Ni5AsTeSe (No. 63) was studied in GAM (remark: doubtful: it includes the strain energy of another functional's geometry), where its energy of mixing from Ni5AsTe2 and Ni5AsSe2 in the I4/mmm structure equals 1.116 meV/atom.